amorphous In-Ga-Zn-O (In:Ga:Zn = 1:3:6), 42 Zn atoms, defect-free, quenched sample 6 by DFT (r2SCAN) (remark: not checked against measurements; a learned potential made the glass) => one-sigma scatter of initial-state 1s BE shifts among Zn atoms 0.29 eV, most negative deviation of the initial-state zinc 1s binding energy from its mean -0.68 eV, initial-state EB,max − ⟨EB⟩ for the Zn 1s level of these atoms 0.46 eV